First-principles data

r2SCAN+rVV10 gives the band of the O-H stretch of weakly hydrogen-bonded OH bonded to Si (the lower in wavenumber of 2 such; one mode per cell) at the reacting site before the step O-H* + Hf(OEt)4 → O-Hf(OEt)3* + EtOH on (101) surface of α-cristobalite SiO2 with 4.9 Q³ silanols/nm² (1.6 nm² cell) (remark: such values missed their lab check in r2SCAN+rVV10) a harmonic vibrational wavenumber ν̃ of 3697 cm-1 and a harmonic vibrational frequency upon H-to-D isotopic substitution of 2693 cm-1.
HSE06 ΔSCF on r2SCAN geometries predicts that an O atom (neighbours Ga at 1.88 Å (which has 4 O), Ga at 1.89 Å (4 O), Ga at 1.91 Å (4 O)) in a-Ga-Zn-O (cation ratio Ga:Zn = 5:1) (defect-free, quenched sample 5) (remark: not checked against measurements; a learned potential made the glass) has an O 1s binding energy relative to the average for oxygen in the defect-free film of 0.68 eV.
DD-PBE0 on HSE06 geometries predicts that La on Hf's site next to Y on Hf's site in HfO2 [Pca21] (charge -1, spin 1/2, about C1 symmetry, nucleus: O with 1 Hf at 2.06 Å, 1 O at 2.12 Å, 1 Y at 2.23 Å and 1 La at 2.29 Å, with the most spin) (remark: this charge is never the stable one; the electron may be partly the host's own) has a ¹⁷O hyperfine coupling (A_xx + A_yy + A_zz)/3 of -52.9 MHz, an axial component of the ¹⁷O hyperfine tensor, (A∥ − A_iso)/2 of -89.9 MHz, a ¹⁷O quadrupole coupling constant of -9.53 MHz and a spin density integrated over the atom's Voronoi cell of 0.549 electrons.
r2SCAN ΔSCF on HSE06 geometries gives a Zn atom (bonded to 4 O at 1.91 to 2.17 Å; 2.3 Å from the defect's centre; 0.2 Å into the amorphous HfO2 from the interface) at interstitial H (charge +1; 1.0 Å into the amorphous InGaZnO4 from the interface) in a stack of amorphous HfO2 on amorphous InGaZnO4 (remark: atoms' shifts narrowly missed their lab check; one small model of the interface; the band offset between the layers probably has the wrong sign) a zinc 2p binding energy minus its average over the interior of the amorphous InGaZnO4 lacking the defect of -0.29 eV.
r2SCAN+rVV10 gives the band of the antisymmetric deformation of GeH3 bonded to Si (mixed with the antisymmetric deformation of GeH3 bonded to Ge; 2 modes per cell) at the reacting site after the step Ge2H6(g) → GeH3* + GeH3* (at two bonded surface atoms (bare Si and bare Ge)) on otherwise H-covered Si(110) (1.3 nm² cell) (remark: the product may have lower forms) a minimum harmonic wavenumber among the band's modes of 875 cm-1 and a harmonic frequency ω of the band's highest-frequency mode of 888 cm-1.
HSE06 hybrid DFT predicts that a Si atom (bonded to 3 O at 1.59 Å and 1 H at 1.64 Å; bonded to the added H; 5.7 Å into the amorphous SiO2 from the interface) at an O vacancy with added H (charge +1; 5.7 Å into the amorphous SiO2 from the interface) in a stack of model 2 of the amorphous SiO2/amorphous InGaZnO4 heterostructure (remark: one small model of the interface) has an IAO partial charge on Si in the ground state of 1.80 e.
r2SCAN meta-GGA gives aluminum monophosphide (AlP) [#216] (in tension along [110], other stresses relaxed) a volumetric strain at a tensile strain of 30% of 2.9 %.
HSE06 (partly with r2SCAN force constants) + T-matrix and Boltzmann transport predicts that a Sn_C center in zinc-blende carborundum (charge +3, 3 unpaired electrons, no free-carrier scattering, 1e20 defects/cm³) (remark: the same calculation in r2SCAN missed its lab check on dopants that give free carriers; the defect's scattering is probably a little low; leaves out scattering by the defect's spin or reorientation; may not be converged in the phonon mesh; from a small supercell, whose images affect the defect strongly) has a lattice thermal conductivity κ_L at 300 K for a boundary mean free path of 20 nm of 28.2 W m-1 K-1, a lattice thermal conductivity κ_L at 300 K for a boundary mean free path of 100 nm of 59.8 W m-1 K-1 and a lattice thermal conductivity κ_L at 300 K for a boundary mean free path of 1000 nm of 95.7 W m-1 K-1.